HISS gives the (100) facet of SrMg2Ag4 intermetallic in I4/mmm, #139 (slab thickness = 7.2 Å) (remark: doubtful) a N(E) within ~0.2 eV of E_F of 0.406 states/eV per atom.

r²SCAN gives C1 N1 Ta1 W1 in P-6m2, #187 a N(E) within ~0.2 eV of E_F of 0.152 states/eV per atom.

HSE gives the (110) facet of ordered RhIn0.2Al0.8 in P4/mmm, #123 (slab thickness = 8.4 Å) a N(E) within ~0.2 eV of E_F of 0.281 states/eV per atom.

optB88-vdW gives the (10-11) facet of PtCu6 intermetallic in R-3m, #166 (slab thickness = 3.5 Å) (remark: doubtful) a N(E) within ~0.2 eV of E_F of 0.265 states/eV per atom.

HSE gives a thin (010)-oriented layer of Au6Ag5Sn intermetallic (~9 Å thick ({11-20} of the parent hexagonal lattice), outermost Ag replaced by Li) a N(E) within ~0.2 eV of E_F of 0.290 states/eV per atom.

HSE predicts that the (010) facet of Nb4W3 intermetallic in Cm, #8 (slab thickness = 8.0 Å) has a N(E) within ~0.2 eV of E_F of 0.685 states/eV per atom.

r²SCAN gives the (110) surface of Ti4Nb3 in I4/mmm (6.9 Å film) a N(E) within ~0.2 eV of E_F of 1.700 states/eV per atom.

BEEF-vdW predicts that the (110) facet of scandium telluride ScTe in P4/nmm, #129 (slab thickness = 5.6 Å) has a N(E) within ~0.2 eV of E_F of 0.758 states/eV per atom.

r²SCAN predicts that the (10-10) facet of Po1 Ti1 in P6_3/mmc, #194 (slab thickness = 9.7 Å) has a N(E) within ~0.2 eV of E_F of 0.987 states/eV per atom.

r2SCAN+SOC predicts that the (11-20) facet of TiTa2NbMo4 intermetallic in R-3m, #166 (slab thickness = 11.3 Å) has a N(E) within ~0.2 eV of E_F of 0.882 states/eV per atom.

GGA-PBEsol predicts that the (11-20) surface of CoNi2Cu5 in R3m (6.2 Å film) has a N(E) within ~0.2 eV of E_F of 0.822 states/eV per atom, an electron spin polarization in an energy window around E_F of -50.09 % and a maximum atom-resolved spin moment of 1.891 μB.

PBEsol+SOC predicts that Co2CuAl3 intermetallic in P4/mmm, #123 has a N(E) within ~0.2 eV of E_F of 0.401 states/eV per atom.